Calculated properties

Crystal	Symmetry	Case	Functional	Remark	Bulk elastic modulus [GPa]
Sc3In3HfSe8	R-3m	-	DFT (r2SCAN)	-	39
hexagonal Nb-Ru-Al compound Nb2RuAl3	P63/mmc, No. 194	-	HISS	-	192
tetragonal Y2OsPt3Si4 (yttrium osmium platinum silicide)	P-4m2, No. 115	-	hybrid DFT (HSE06)	-	182
orthorhombic MoPdSi (molybdenum palladium silicide)	Pnma, No. 62	-	DFT (r2SCAN)	-	227
FeCo3Ni3	P63/m	-	EAM (force field)	-	165
trigonal Ba-Eu-Ir-Zn compound BaEuIrZn6	P3m1, No. 156	-	PET-OMat-S (machine-learned potential)	doubtful: it relaxed to a cell whose proportions differ from the given one's by over 8%	43
monoclinic Mo-Ir-Co compound MoIrCo	P21/m, No. 11	-	DFT (r2SCAN)	-	312
monoclinic BaSr2Ag3O6 (barium strontium silver oxide)	C2/m, No. 12	-	DFT (PBEsol)	-	102
triclinic AgHg2InSe2S2	P1, No. 1	-	PET-OMat-S (machine-learned potential)	-	46
orthorhombic Sc-Zn-Al compound Sc6ZnAl5	Cmmm, No. 65	-	PET-OMat-S (machine-learned potential)	-	76
tetragonal Ta-Ir compound Ta4Ir	I4/m, No. 87	-	DFT (PBEsol)	-	244
hexagonal U-Fe-Sn compound UFeSn	P-62m, No. 189	-	PET-OMat-S (machine-learned potential)	-	120
trigonal ScInS2 (scandium indium sulfide)	P-3m1, No. 164	-	DFT (PBEsol)	-	53
cubic Cs2PdH6 (cesium palladium hydride)	Fm-3m, No. 225	in the unit cell of Rb2PdH6	WC	-	24
triclinic C14H10Sb4	P-1, No. 2	-	rVV10	doubtful: the k-mesh, or the interpolation on it, may be too coarse	19
tetragonal RaAgSF	P4/nmm, No. 129	-	PET-MAD-S 1.6 (machine-learned potential)	-	50
tetragonal Zr-Fe-Co-Zn compound Zr8FeCoZn2	I4/mmm, No. 139	-	DFT (r2SCAN)	-	109
trigonal InGeP	P3m1, No. 156	-	DFT (PBEsol)	-	65
Au7Ge	Fm-3m	-	DFT (PBEsol)	-	157
PrLi2In	Fm-3m	-	DFT (PBEsol)	-	39
PtAgCu2	P2/m	-	EAM (force field)	-	127
La3Ru2Ge3	C2/m	-	DFT (PBEsol)	-	74
Mg2Ti3O8	C2/m	-	DFT (PBEsol)	-	152
rhombohedral B3Al5As3Bi5	R3m, No. 160	-	PET-MAD-S 1.6 (machine-learned potential)	-	59